* a shorted capacitor of polar (Pca21) Hf0.5Zr0.5O2 (001) between Mo(110) electrodes, 8 cation planes thick, ordered alloy, bcc Mo strained to fit the film, abrupt single-domain model, polarization counted from cubic fluorite, with Ti in place of the metal of the electrode's first plane at its top interface: PBEsol on r²SCAN+rVV10 geometries (remark: not checked against measurements; a band edge is near the Fermi level in r2SCAN+rVV10, so carriers may spill into the film; electrons in the film probably pin an interface's barrier; such voltages were far off in lab checks, mostly with the wrong sign) built-in voltage (top electron barrier minus bottom, at zero displacement field) -0.79 V
* zero-bias junction of FE Hf0.5Zr0.5O2(001) (Pca2_1) with N-terminated TiN(111) on both sides, 8 cation planes thick, ordered alloy, rock-salt TiN strained to fit the film, abrupt single-domain model, polarization counted from cubic fluorite, with 1 O removed for each outermost cation at its top interface: LDA on r²SCAN+rVV10 geometries (remark: not checked against measurements; an electrode reconstructed; such voltages were far off in lab checks, mostly with the wrong sign) built-in voltage (top electron barrier minus bottom, at zero displacement field) -1.19 V
* wurtzite Al0.67Sc0.33N(0001) film sandwiched between Ti-terminated TiN(111) electrodes under short-circuit conditions, 8 cation planes thick, ordered alloy with zigzag chains of the rarer cation, rock-salt TiN strained to fit the film, abrupt single-domain model, with Sc in place of all the outermost cations at its top interface: PBEsol on r²SCAN+rVV10 geometries (remark: not checked against measurements; the electrode is strained by up to 5.6%; carriers spilled into the film in r2SCAN+rVV10, so barriers and fields reflect a pinned band edge, not the interface; such voltages were far off in lab checks, mostly with the wrong sign) built-in voltage (top electron barrier minus bottom, at zero displacement field) -0.63 V